DFT results

Within DFT (LDA), Zr5S9Se (P3m1) (on the lattice of Sn5S9Se) is found to have a computed band gap of 0.4 eV.